Compound; Case; Theory; Remark; Result
bare θ-TaN(0001), ending in Ta; "surface Ta atom (bonded to H and 3 N; level with the adsorbate-free surface's top heavy atom; one of 2 alike) beside reacted EtSH (split into C2H5 (on Ta), S (on Ta) and H (on Ta)), surface coverage 1.12 nm⁻²"; RPBE ΔSCF on r²SCAN+rVV10 geometries; "its lab check passed, but had no case like this; the surface is metastable, as it has a lower form; other products may be lower"; Ta 4f7/2 BE shift from the substrate signal -0.70 eV
amorphous Ga-Zn-O with Ga:Zn = 1:2; "Zn atom (bonded to 4 O; 2.58 Å from the defect) at interstitial H (charge -1; as H on metal; nearest metals Zn at 1.7 Å, Zn at 1.8 Å, Zn at 1.9 Å, Zn at 2.6 Å and Zn at 3.3 Å)"; LAK on r²SCAN geometries; "such values missed their lab check; a learned potential made the glass; usually not the lowest form at this charge; the sign means little, as η is near 1"; ⁶⁷Zn quadrupolar coupling constant C_Q -17.7 MHz
Si–O bond cleavage by HF in the low-k organosilicate cluster model Si(CH3)(OH)2-OSiH3 in aqueous solution; associative pathway, 2 additional explicit waters, etchant concentration 1 mol/L; ωB97M-V/C-PCM//B3LYP-D4; this method missed its lab check; "Gibbs free energy of association of the separated reactants into the reactant complex at 25 °C 23.0 kJ mol⁻¹; G(TS1) − ΣG(isolated reactants) at 25 °C (Si–F bond formation and 2 H transfers) 81.2 kJ mol⁻¹; G(first intermediate, adduct) − G(separated reactants) at 25 °C 74.8 kJ mol⁻¹; Gibbs energy ΔG at 25 °C of transition state 2 (2 hydrogen transfers) referenced to infinitely separated reactants 77.2 kJ mol⁻¹; relative free energy at 25 °C of the adduct formed as the second intermediate, with the sum of the isolated reactants set to zero 45.3 kJ mol⁻¹; relative free energy of the product complex (PC) at 25 °C, with the sum of the isolated reactants set to zero 16.3 kJ mol⁻¹"
amorphous oxide with a metal composition of In:Ga:Zn = 3:2:1; "In atom (bonded to 6 O; 3.84 Å from the defect) at an O vacancy holding one H (charge +1; as H on metal; the missing O was bonded to 1 In and 2 Ga; nearest metals Ga at 1.7 Å, Ga at 2.1 Å, In at 2.5 Å, Ga at 3.0 Å and Zn at 3.6 Å)"; LAK on r²SCAN geometries; "such values missed their lab check, which had only other elements; a learned potential made the glass"; ¹¹⁵In NQCC (C_Q) 123 MHz